Simulation summary

tetragonal BaNd₂BeO₅ in No. 140, temperature: 300
functional: Boltzmann equation in PET-OMat, on a structure that the potential relaxed and DFT didn't
MLIP-BTE ⟨κ_lat⟩ at room temperature: 4.41 W m⁻¹ K⁻¹
lattice thermal conductivity along the most conductive direction at room temperature from the Boltzmann transport equation with a machine-learned potential: 4.89 W m⁻¹ K⁻¹
lowest directional lattice thermal conductivity at room temperature from the Boltzmann transport equation with a machine-learning interatomic potential: 4.17 W m⁻¹ K⁻¹
anisotropy factor κ_lat(max)/κ_lat(min) at room temperature from the BTE with MLIP force constants: 1.17
MLIP-BTE average κ_lat at room temperature with no isotope scattering: 4.45 W m⁻¹ K⁻¹
avg. phonon linewidth/frequency (300 K, BTE, ML potential): 2.32 %

Li3Co4Si8 in Pm-3m, (110) surface, no spin
functional: PBEsol
surface formation energy: 1.1 J/m²

cubic Nb₆InGa in No. 200
functional: r2SCAN
net magnetic moment μ: 0.0 Bohr magnetons per atom

monoclinic MgTe₉ in No. 5
functional: r2SCAN+rVV10
formation energy per atom: -0.2 eV atom⁻¹

cubic antiperovskite Ca₃GeO in No. 221, (110) face
functional: r2SCAN+rVV10
surface formation energy: 1.0 J/m²

cubic LaP₃N₆ in No. 205
functional: HSE06
computed min. direct gap: 4.77 eV

monoclinic CsRbSnSiTe₄ in No. 14
functional: r2SCAN+rVV10
computed VBM–CBM gap: 1.6 eV

cubic lithium barium fluoride in No. 221
functional: HSE06
formation energy per atom: -3.6 eV atom⁻¹